Simulation summary

Crystal & Symmetry & System & Theory & Mean surface energy [J/m²] & Mean tensile surface stress averaged over directions [N/m] \\
\hline
(1 0 0) NbRu$_2$Ir surface & P4/mmm & outermost layer NbRu, subsurface RuIr and, on the other side, outermost layer RuIr, subsurface NbRu & r2SCAN & 3.15 & 3.4 \\